Within MACE-MPA-0 (machine-learned potential), Pb6ZnTe7 [R-3m] (remark: without LO-TO splitting) is found to have a top zone-centre optical mode of 139 cm⁻¹.